Ba3GeO5 [P4/ncc]
functional: the study of doping limits (r2SCAN, against HSE06's band edges)
p-type pinning energy relative to the VBM: 0.74 eV
EC − EF at the n-type doping limit: 1.05 eV

BaAgScTe3 [Cmcm]
functional: the study of doping limits (r2SCAN+rVV10, against HSE06's band edges)
p-type pinning energy relative to the VBM: -0.53 eV
EC − EF at the n-type doping limit: 0.52 eV

Ca3Be4Zn2As6 [P-3m1]
functional: the study of doping limits (r2SCAN+rVV10, against HSE06's band edges)
p-type pinning energy relative to the VBM: -1.23 eV
EC − EF at the n-type doping limit: 0.14 eV

Tl2ZnF4 [I4/mmm]
functional: the study of doping limits (r2SCAN, against HSE06's band edges)
p-type pinning energy relative to the VBM: 1.29 eV
EC − EF at the n-type doping limit: 0.99 eV

B1 calcium selenide
functional: the study of doping limits (r2SCAN, against HSE06's band edges)
p-type pinning energy relative to the VBM: -0.58 eV
EC − EF at the n-type doping limit: -1.22 eV

Cu3Ta7O19 [P63/m]
functional: the study of doping limits (r2SCAN, against HSE06's band edges)
p-type pinning energy relative to the VBM: 0.04 eV

InAl3N4 [Pm]
functional: the study of doping limits (r2SCAN, against HSE06's band edges)
p-type pinning energy relative to the VBM: -0.30 eV
EC − EF at the n-type doping limit: -0.41 eV
larger of the doping-limit offsets EC − E_lim(n) and E_lim(p) − EV: -0.30 eV

antifluorite sodium sulfide [Fm-3m]
functional: the study of doping limits (r2SCAN, against HSE06's band edges)
p-type pinning energy relative to the VBM: 0.50 eV
EC − EF at the n-type doping limit: -0.65 eV

GeO2 (germanium dioxide) [Pnma]
functional: the study of doping limits (r2SCAN, against HSE06's band edges)
p-type pinning energy relative to the VBM: 1.14 eV
EC − EF at the n-type doping limit: -0.73 eV

BaInAlTe4 [P4/nbm]
functional: the study of doping limits (r2SCAN+rVV10, against HSE06's band edges)
p-type pinning energy relative to the VBM: 0.18 eV
EC − EF at the n-type doping limit: -0.21 eV

CaZn2P2 [P-3m1]
functional: the study of doping limits (r2SCAN+rVV10, against HSE06's band edges)
p-type pinning energy relative to the VBM: -0.83 eV
EC − EF at the n-type doping limit: 0.10 eV

alpha-beryllium nitride
functional: the study of doping limits (r2SCAN, against HSE06's band edges)
p-type pinning energy relative to the VBM: 1.12 eV

SrMg2N2 [P-3m1]
functional: the study of doping limits (r2SCAN, against HSE06's band edges)
p-type pinning energy relative to the VBM: 0.35 eV
EC − EF at the n-type doping limit: 0.23 eV

Zn2GaSe3Br [P1]
functional: the study of doping limits (r2SCAN+rVV10, against HSE06's band edges)
p-type pinning energy relative to the VBM: 1.03 eV
EC − EF at the n-type doping limit: 0.90 eV
min(n-type doping limit below CBM, p-type doping limit above VBM): 0.90 eV

KScTe2 [R-3m]
functional: the study of doping limits (r2SCAN+rVV10, against HSE06's band edges)
p-type pinning energy relative to the VBM: -0.86 eV
EC − EF at the n-type doping limit: -0.73 eV

wurtzite magnesium selenide [P6_3mc]
functional: the study of doping limits (r2SCAN, against HSE06's band edges)
p-type pinning energy relative to the VBM: 0.27 eV
EC − EF at the n-type doping limit: -0.65 eV